TiTa2Au2C2 in R-3m, (0001) surface; r2SCAN (remark: on (0001), next to Au); r2SCAN activation energy for H2O dissociation from the gas phase 1.08 eV; r2SCAN E_act for H2O_ads dissociation 1.40 eV; ETS(H2O dissociation, r²SCAN) 1.08 eV; dissociative chemisorption energy of H2O with fragments on neighbouring sites at the r²SCAN level 0.48 eV